{"formula": "MgHgPbSiP4", "sg": "No. 82", "xc": "mBJ", "remark": "doubtful", "effective mass of electrons [m_e]": 0.52}
{"formula": "CsCl-type ZnZr", "xc": "DFT-r2SCAN", "lattice parameter a [Å]": 3.325, "observed": "a = 3.336 Å (CsCl type)"}
{"formula": "Y2O3", "case": "slab model of the (001) surface, thickness ~13 Å, Sc replacing the outermost Y atoms", "xc": "HISS", "electron affinity [eV]": 1.26}
{"formula": "Cu3VSTe3", "sg": "R3m", "xc": "DFT-r2SCAN", "reciprocal of the direction-averaged inverse hole effective mass [m_e]": 0.385, "polycrystalline shear modulus in the Voigt-Reuss-Hill approximation [GPa]": 23.05, "isotropic Young's modulus in the Voigt–Reuss–Hill (VRH) scheme [GPa]": 57.49, "c11 [GPa]": 75.70, "c12 [GPa]": 25.83, "c13 [GPa]": 20.47}